Simulation summary

transition-state theory on ωB97M-V//r²SCAN+rVV10 run on α-cristobalite SiO2(101) with 4.9 single silanols per nm², reaction OH* + aniline → NHPh* + H2O, 1.63 nm² cell, gas at 10 Pa (remark: r2SCAN+rVV10 missed its lab check on sticking probabilities) finished: Arrhenius activation energy of the reaction from the adsorbed state (250 °C) = 1.71 eV, log10 of the rate constant of the reaction from the adsorbed state in s⁻¹ (250 °C) = -4.8, log10 of the reverse rate constant in s⁻¹ (250 °C) = 3.8, log10 of the reaction probability per collision (250 °C) = -15.0